Simulation summary

Q: What does LAK on r2SCAN geometries give for an O atom (bonded to 2 In and 1 Ga; 2.62 Å from the defect) at an O vacancy holding one H (charge -1; as H on metal; the missing O was bonded to 1 In and 3 Ga; nearest metals Ga at 2.0 Å, Ga at 2.2 Å, Ga at 2.5 Å, In at 2.5 Å and In at 2.9 Å) in glassy InGaZnO$_{4}$ (remark: such values missed their lab check; a learned potential made the glass; metals trap two of the electrons, and in HSE06 such forms are almost never as stable as charge +1)?
A: The quadrupole coupling C_Q of ¹⁷O is 5.74 MHz.